DFT results

Within DFT (r2SCAN), Y4MgRu2Cu [R-3m] is found to have a ħω_p of 4.29 eV, an rms Fermi velocity ⟨v_F²⟩^(1/2) of 4.63 ×10⁵ m/s, an electrical resistivity times electron MFP of 13.1 ×10⁻¹⁶ Ω m², a minimum plasma energy ħω_p of 4.17 eV, a largest intraband plasma frequency of 4.35 eV and a resistivity–mean free path product along the best axis of 12.6 ×10⁻¹⁶ Ω m².
monoclinic CuHF3 [No. 14] was studied in DFT (r2SCAN), where its electron effective mass along [001] equals 12 m0 and its conduction-band effective mass along the bc-plane normal equals 46 m0.
tetragonal Sr4HgF10 [No. 87] was studied in DFT (r2SCAN), where its electron DOS effective mass equals 1.0 m0, its conduction band effective density of states N_c at 300 K equals 2.6e+19 per cm³, its energy offset of the second conduction band from the first equals 4.03 eV, its hole eff. mass equals 6.0 m0, its hole DOS effective mass equals 10 m0 and its valence band effective density of states N_v at 300 K equals 7.9e+20 per cm³.
triclinic In2GaTiBr6 [No. 2] was studied in hybrid DFT (HSE06), where its highest Ti on-site moment magnitude within atom-centered spheres equals 0.86 μB.